| formula | space group | functional | mixing energy relative to SrBi2O6 and BaBi2O6 in the P-31m structure [meV per atom] |
|---|---|---|---|
| ordered Ba0.5Sr0.5Bi2O6 | C2/m | r2SCAN | 6.198 |